Mn3Ge in Fm-3m
functional: PBEsol+DMFT
largest lasting moment of a d shell in the paramagnet: 2.964 μB
largest instantaneous moment of a d shell: 3.254 μB

AlCu2Ti in Fm-3m, point defect Cr_Cu, 1 in 16
functional: PET-OMat-S (machine-learned potential)
substitution energy: 0.68 eV

Cu2O3 in Fdd2, (110) surface, 7.5 Å film
functional: GGA-PBEsol
surface energy: 0.89 J/m²

VRb2Cl5Br in I4mm
functional: PBEsol+DMFT
largest lasting moment of a d shell in the paramagnet: 1.079 μB
largest instantaneous moment of a d shell: 1.677 μB